{"formula": "AlAsO₄", "sg": "Cmmm", "xc": "DD-RSH-CAM with spin-orbit coupling", "calculated E_gap [eV]": 5.2}
{"formula": "Gd₃PSe₃", "sg": "Pm3̄m", "xc": "HSE06 hybrid DFT", "calculated Eg (direct) [eV]": 0.89}
{"formula": "LiAg₃", "sg": "Pm3̄m", "case": "compare: elements", "xc": "DFT-LDA", "V0 (LDA) [Å^3/atom]": 15.26, "E_form calculated within the LDA [eV/atom]": -0.155}
{"formula": "HfReC₂", "sg": "P6₃/mmc", "xc": "r2SCAN meta-GGA", "remark": "the magnetic order is undecided", "largest local moment [Bohr magnetons]": 0.25, "saturation magnetization [T]": 0.11, "magnitude of the spin polarisation of the Fermi-level density of states [%]": 30, "energy by which FM order is favored over the best competing order [meV per magnetic atom]": 4.1}
{"formula": "(105) CaY₃O₂N₂ surface", "sg": "I4/mmm", "xc": "r2SCAN meta-GGA", "E_surf [J/m2]": 1.4}
{"formula": "CdSbAs", "sg": "Pna2₁", "case": "temperature: 900, bands: hse06, carriers: electrons, doping: 19", "xc": "phonons at Γ and the response to a field (r²SCAN)", "static dielectric constant εs (AMSET input)": 14.0, "effective polar phonon frequency in energy units [meV]": 14}
{"formula": "Sn₄Sb₃", "sg": "R3̄m", "xc": "r2SCAN meta-GGA", "transport spin polarization (negative if minority spins dominate) [%]": 0.00, "min. plasma freq. over all directions [eV]": 4.21, "largest principal plasma frequency [eV]": 6.16, "product of bulk resistivity and electron mean free path [10⁻¹⁶ Ω m²]": 17.9, "best-axis ρλ product [10⁻¹⁶ Ω m²]": 15.1, "resistivity × electron MFP, worst axis [10⁻¹⁶ Ω m²]": 28.3}
{"formula": "Nb5AlSn2", "sg": "I4/mcm", "xc": "r²SCAN+rVV10", "magnetic moment per atom [μ_B/atom]": 0.0}
{"formula": "C40 VSi2", "sg": "P6422", "case": "(0001) surface", "xc": "DFT (PBEsol)", "E_surf [J/m2]": 2.4}
{"formula": "ZnSnN₂", "sg": "Pmc2₁", "xc": "HSE06 hybrid DFT", "magnetic moment per atom [μ_B/atom]": 0.0}
{"formula": "MoTeSe", "sg": "Pm", "case": "(10-2) surface", "xc": "r²SCAN+rVV10", "remark": "may be polar", "E_surf [J/m2]": 0.8}
{"formula": "NaFeNb₂O₆", "sg": "P4₂/nmc", "xc": "r2SCAN meta-GGA", "V/N [Å^3/atom]": 11}
{"formula": "MnAl3Sb3Se", "sg": "Pmm2", "case": "wavelength: 248", "xc": "HSE06 with independent particles, at long wavelengths", "HSE06 independent-particle refractive index in the long-wavelength limit": 2.89, "long-wavelength birefringence in the independent-particle approximation with HSE06 bands": 0.017}
{"formula": "(010) CrHfSbO₆ surface", "sg": "Pnc2", "xc": "r²SCAN+U", "E_surf [J/m2]": 1.9}
{"formula": "RbScO2", "sg": "P63/mmc", "xc": "HSE06 hybrid DFT", "calculated Eg (direct) [eV]": 5.56}
{"formula": "CoGa", "sg": "R-3", "xc": "r²SCAN+DMFT at 600 K with a fixed double counting, paramagnetic, with an assumed rate for phonons", "ρ(T = 600 K) calculated within DMFT [μΩ cm]": 121}